Computed values

At the DFT-PBEsol level, Pb₃MgSe₄ in R3̄m (+1.5% uniaxial strain along [1-100]) (remark: doubtful: the gap is so narrow that the bands may be inverted) shows a hole effective mass (harmonic mean over directions) of 0.127 m_0. At the DFT-PBEsol level, SrZrFe4Ge4 in C2/m shows a net magnetization of 0.70 Bohr magnetons per atom. According to HSE06+BSE, C2N2Te in Cmce (at 1.5 GPa) has a lowest direct exciton binding energy of 1.194 eV and a BSE refractive index at 589 nm of 2.079. According to rev-vdW-DF2, SnSiTe₃ in P3̄1m (-1.5% biaxial strain in the (0001) plane) has a calculated energy gap of 0.00 eV.